Calculations on thermal ALD of CuAl2 on Al/Cu-terminated θ-CuAl2(101) from Cu(hfac)(cod), then AlCl3, then H2 (doses: 10 Pa for 2 s then 100 Pa for 10 s then 100 Pa for 10 s, with 5 s purges, cod: 1,5-cyclooctadiene, hfac: hexafluoroacetylacetonate) with a mean-field microkinetic model on rev-vdW-DF2 (worse than guessing on published processes) (remark: this model missed its lab check; the precursor already loosens a ligand as it lands; the model has no sink for the precursor's carbon, so any that stays limits growth; saturation is unsure, as dense layers rebuild the surface; no growth of CuAl2, with solid AlF3 favoured; that may be false, as this functional puts deposition too far uphill) yield a net growth per cycle (GPC) of Al at 100 °C of 0.00 atoms/nm² and a net growth per cycle (GPC) of Cu at 100 °C of 0.00 atoms/nm².

With HSE, we obtain for an interfacial N dangling bond backed by three Ga, with H added, in Si3N4 on the polar faces of GaN (d = 1.0 Å into GaN, interface 2: N-polar GaN(000-1)/Si3N4) (remark: one site in one model; the defect moves or rebonds away from this site; a lower structure may be missing; not checked against measurements) an E_bind(H) (isolated-atom reference, exothermic positive, EF at midgap of GaN) of 3.51 eV and a binding energy relative to an isolated H atom with the Fermi level at the conduction band minimum of GaN (positive = bound) of 1.90 eV.

With r2SCAN+rVV10, we obtain for Mn ad-cluster of 3 atoms on a freestanding MoS2 sheet one layer thick, lacking one in 16 of its top S atoms (remark: this method missed its lab check; reactions weren't searched for, so a lower one may exist) an energy of the surface-bond-breaking configuration relative to the lowest-energy intact configuration of -1.79 eV.

Calculations on an excess Co atom dissolved in P-doped SiO2 glass with P:Si of 1:8 (in charge state +1, EF = (E_VBM + E_CBM)/2, averaged over the most favourable site per cell) with PBEsol on r2SCAN geometries (remark: not checked against measurements; the glass is a bond-switching model) yield a solution energy referenced to bulk Co of 2.99 eV and a solution energy relative to an isolated Co atom of -2.83 eV.

With G0W0@ωB97X-D3(BJ)//ωB97X-D3(BJ), we obtain for gaseous Sn(OtBu)3 (name: tris(tert-butoxo)tin) (remark: not checked against measurements) a negative of the energy of occupied level 13 relative to vacuum, counted from the highest, degenerate levels grouped of 13.9 eV, a negative of the energy of occupied level 14 relative to vacuum, counted from the highest, degenerate levels grouped of 14.4 eV, a negative of the energy of occupied level 15 relative to vacuum, counted from the highest, degenerate levels grouped of 15.2 eV, a negative of the energy of occupied level 16 relative to vacuum, counted from the highest, degenerate levels grouped of 15.7 eV, a negative of the energy of occupied level 17 relative to vacuum, counted from the highest, degenerate levels grouped of 16.2 eV and a negative of the energy of occupied level 18 relative to vacuum, counted from the highest, degenerate levels grouped of 18.0 eV.

Calculations on a Zn atom (neighbours O at 1.96, 1.99, 1.99 and 2.08 Å; nearest metal Zn at 2.94 Å; 2.26 Å from the defect) at an O vacancy (charge +2; the missing O was bonded to 2 In and 2 Zn; nearest metals In at 2.2 Å, Zn at 2.3 Å, Zn at 2.5 Å, In at 2.7 Å and Zn at 2.9 Å) in amorphous oxide of In and Zn in the atomic ratio 1:1 with HSE06 ΔSCF on r2SCAN geometries (remark: not checked against measurements; a learned potential made the glass; includes a lasting rearrangement of the glass; without the cell's charged background, about 0.2 eV higher per unit of positive charge) yield a Zn 2p core-level binding energy shift relative to the Zn average in the defect-free film of 0.39 eV.

Calculations on zinc-blende-type Zn0.67Mg0.33O alloyed with Si, with cation-site fractions of 2.08% Si and 2.08% compensating vacancies (zero stress, one Zn30Mg16SiO48 special quasirandom structure (SQS)) with r²SCAN (remark: not checked against measurements) yield a cell length a of 4.550 Å.

With HSE06 ΔSCF on r2SCAN+rVV10 geometries, we obtain for an O atom (bonded to C, and to Hf of the surface; O-C 1.27 Å, O-surface Hf 2.26 Å) of intact adsorbed Co(CO)3(NO) on hydroxylated monoclinic HfO2 (-111) facet with 2.3 terminal OH and 2.3 μ-OH groups per nm² (coverage 0.76 × 10¹⁴ cm⁻²) (remark: its lab check passed, but had no case like this; a bond of the surface opens) a BE(O 1s) relative to E_vac of the surface prior to adsorption (single-line experimental calibration) of 536.62 eV and an O 1s binding energy shift relative to the substrate peak of 1.43 eV.

Calculations on the reaction H2* → 2 H* on Al-terminated γ-TiAl(110) precovered with 11.0 Cl per nm² (simulation cell of 1.37 nm² in the surface plane) with RPBE//rev-vdW-DF2 (remark: the layer has a lower arrangement that the search missed; the barrier may be too high, as the path starts above the reactants' lowest state; the surface itself rearranges; counts from the reactant's rearranged layer; the top may be too high, as its layer is in a higher form than the reactant's; may include a further rebuilding of the surface; the layer is metastable; the saddle is mainly another motion than the bond's breaking; it binds differently on the clean surface) yield a change in transition-state energy from the clean surface, with both energies relative to the gas of 0.88 eV.

With transition-state theory on r2SCAN+rVV10 with PBEsol's prefactor, we obtain for a stepped Rh(100) surface with a single Mn adatom at a close-packed step (remark: this method missed its lab check on barriers; the program warned about an electronic state; the slab's magnetism may be an artefact) a hop-over (roll-over) step-descent rate per path at 25 °C of 7.2e-06 s⁻¹, a hop-over (roll-over) step-descent rate per path at 100 °C of 0.027 s⁻¹, a hop-over (roll-over) step-descent rate per path at 250 °C of 310 s⁻¹ and a hop-over (roll-over) step-descent rate per path at 400 °C of 55000 s⁻¹.

Calculations on SiH2I2* → SiHI2* + H* on the Si-terminated CoSi2(111) surface with 6.3 CH2CHCH2/nm² preadsorbed (simulation cell of 1.12 nm² in the surface plane) with harmonic transition-state theory on optB88-vdW//rev-vdW-DF2 (remark: the same calculation in rev-vdW-DF2 missed its lab check on clean surfaces' barriers; the surface itself rearranges; the layer rearranges into a higher form than its reference, and a lower one may exist; the search may have missed a lower arrangement of the layer; the barrier may be too low, as DFT didn't follow the whole path; may be too fast, as any rise to the separated fragments isn't counted) yield a log10 k_fwd (s⁻¹) at 200 °C of -6.0, a log10 k_fwd (s⁻¹) at 300 °C of -2.7, a log10 k_fwd (s⁻¹) at 400 °C of -0.4 and a log10 of the reactive sticking coefficient at 300 °C, neglecting site blocking by the layer of -14.3.

With r2SCAN molecular dynamics, we obtain for the recoil ejection of AlF from the surface of initially clean Al(111) surface with F at a coverage of 4.8 × 10¹⁴ cm⁻² (AlF kicked as a unit along the outward surface normal, shared ligands included, bound by 8 Al-Al and 1 F-Al bonds, Al 4.36 Å below the topmost atom, 0.83 nm² supercell, T = 0 K, one 5.486 eV recoil trajectory) a rise in potential energy 12.57 fs into the simulation of 0.76 eV, a rise in potential energy 25 fs into the simulation of 1.85 eV, a rise in potential energy 38.59 fs into the simulation of 2.42 eV, a rise in potential energy 59.81 fs into the simulation of 2.87 eV, a rise in potential energy 88.81 fs into the simulation of 4.02 eV and a rise in potential energy 118.23 fs into the simulation of 4.37 eV.